{"compound": "Nb2Se3", "space_group": "P21/m", "system": "(0 1 0) surface, thickness t = 5.2 Å", "method": "r²SCAN", "ionization energy [eV]": 4.9}
{"compound": "CuPt-ordered Ga0.5Al0.5As", "system": "(11-20) surface, thickness t = 8.0 Å", "method": "HSE06@PBE", "ionization energy [eV]": 5.5}
{"compound": "ordered Mg0.5Zn0.5O", "space_group": "R-3m", "system": "(11-20) surface, thickness t = 8.9 Å", "method": "GGA-PBE", "ionization energy [eV]": 4.5}
{"compound": "wurtzite SiGe", "space_group": "P63mc", "system": "(10-10) surface, 6.8 Å film, hydrogen-capped", "method": "HSE06@PBE", "remark": "doubtful: the k-mesh, or the interpolation on it, may be too coarse", "ionization energy [eV]": 4.9}
{"compound": "Sn2PbGe3Se6", "system": "atomically thin sheet", "method": "GGA-PBEsol", "remark": "doubtful", "ionization energy [eV]": 4.7}
{"compound": "In2GaAlN4", "space_group": "P3m1", "system": "(11-20) surface, 8.4 Å film", "method": "PBE0@PBE", "ionization energy [eV]": 6.5}
{"compound": "Sc2AlN3", "space_group": "Cmcm", "system": "(001) surface, 8.7 Å film", "method": "HSE", "ionization energy [eV]": 4.1}
{"compound": "rutile-type ZrO2", "space_group": "P42/mnm", "system": "(100) surface, 9.7 Å film", "method": "GGA-PBEsol", "ionization energy [eV]": 7.6}